Computed values

| Crystal | Space group | Method | Result |
|---|---|---|---|
| SrCoSeO2 | P4/mmm | PBE | density 5.374 g cm⁻³; mean nearest-neighbour (NN) spacing 2.268 Å; unit cell dimension a 4.024 Å; lattice parameter c 4.915 Å; mean distance d_avg of the 2 nearest atoms from the Se site 2.458 Å |
| lead zinc selenide PbZnSe₂ | #166 | r2SCAN | density 7.534 g cm⁻³; mean nearest-neighbour (NN) spacing 2.799 Å; unit cell dimension a 4.026 Å; lattice parameter c 20.28 Å; mean distance d_avg of the 6 nearest atoms from the Zn site 2.715 Å |
| TaMo | Cmmm | LDA | density 14.39 g cm⁻³; mean nearest-neighbour (NN) spacing 2.718 Å; unit cell dimension a 3.174 Å; b-axis lattice constant 4.562 Å; lattice parameter c 4.414 Å; mean distance d_avg of the 8 nearest atoms from the Mo site 2.748 Å |
| ordered Zr₀.₂₅Ti₀.₇₅O₂ | #156 | PBE | density 1.917 g cm⁻³; mean nearest-neighbour (NN) spacing 1.826 Å; unit cell dimension a 6.050 Å; lattice parameter c 9.917 Å; mean distance d_avg of the 4 nearest atoms from the Ti site 1.822 Å |